Simulation summary

crystal & case & method & remark & Bader atomic charge Q(Ru) of the reacting atom in the transition-state structure [e] & Bader atomic charge Q(Si) of the reacting atom in the transition-state structure [e] & Bader atomic charge Q(Cl) of the reacting atom in the transition-state structure [e] \\
\hline
bare Ru(0001) & reaction SiH2Cl* → SiH2* + Cl* (further dissociation; following SiH2Cl2 → SiH2Cl* + Cl*; the grafted Si is bonded to three Ru of the surface), 1.01 nm² cell & r2SCAN+rVV10 & a ligand had already left the adsorbed group, unlike in the equation; the starting fragment isn't quite the equation's & 0.03 & 0.72 & -0.54 \\